Simulation summary

When HfTiSi4 in Pm is calculated with DFT (LDA), the density of states within about 0.4 eV of the Fermi level is 0.272 states/eV per atom.
We ran PW91 on a substitutional vanadium impurity at the Zr site (site 1 of 2) in a sheet of Zr2N2ClBr (1/8 substitution) and found that its largest spin moment on one atom is 0.797 μB.
We ran HSE06@PBE on CdZrN2 in R-3m and found that its calculated band gap is 2.9 eV.
We ran DFT-PBE on LaYRe4Si2C2 in Amm2 and found that its density of states within about 0.4 eV of the Fermi level is 0.525 states/eV per atom.
We ran DFT-PBEsol on the (110) surface of MgDy in Pm-3m (5.3 Å film) and found that its net moment is 2.4 μB/atom.
When In2Ga4As3P3 in Cm is calculated with SevenNet-l3i5 (machine-learned potential), the shear modulus (Hill average) is 33.66 GPa, the Young's modulus (Hill average) is 85.00 GPa, the highest zone-centre vibration of the computed cell is 333.2 cm⁻¹, the energy of mixing from InGa2P3 and InGa2As3 in the Cm structure is -1.407 meV/atom, the Poisson's ratio (Hill average) is 0.263 and the Vickers hardness (empirical estimate) is 5.083 GPa.
We ran MS2 on a substitutional Cl impurity at the Se site (Cl_Se) in 2H-WSe2 in P63/mmc (1/16 substitution) and found that its calculated gap between filled and empty levels is 0.000 eV.
When a substitutional Fe impurity at the Nb site (Fe_Nb) in NbWS4 in R3m (1/4 substitution) is calculated with PBE+D3(BJ) (remark: doubtful), the lattice constant a is 3.190 Å, the lattice constant c is 35.53 Å, the mean distance from the doped site to its 6 nearest neighbours is 2.319 Å and the change in volume per atom is -2.027 %.